Calculated properties

r²SCAN+rVV10 run on L12 PtAu3 [Pm-3m] finished: total magnetic moment per atom = 0.00 μB/atom
r²SCAN+rVV10 run on ThN2H2 [P21/m] finished: total magnetic moment per atom = 0.00 μB/atom
r²SCAN+D4 run on YSF [P6_3mc] finished: total magnetic moment per atom = 0.00 μB/atom
optB86b-vdW run on beta-PbO finished: total magnetic moment per atom = 0.00 μB/atom